Computed values

r²SCAN+rVV10 predicts that NaY2I2Cl (space group I4/mmm) has a density ρ of 4.41 g/cm3, a ΔE vs. competing phases of 120 meV/atom and an E_coh of 3.71 eV/atom.
r2SCAN gives Ti2RuPd2 (space group I4/mmm, no. 139) a density ρ of 9.12 g/cm3, a ΔE vs. competing phases of 31 meV/atom, an E_coh of 5.46 eV/atom and a density of states at the Fermi energy of 0.42 per eV per atom.
r2SCAN gives Ba2YRe2Co2Si4 (space group I-4m2, no. 119) a density ρ of 6.41 g/cm3, an E_coh of 5.10 eV/atom and a density of states at the Fermi energy of 0.633 per eV per atom.
rev-vdW-DF2 predicts that KXe34F (space group P-6m2) has a density ρ of 3.71 g/cm3 and a ΔE vs. competing phases of 119 meV/atom.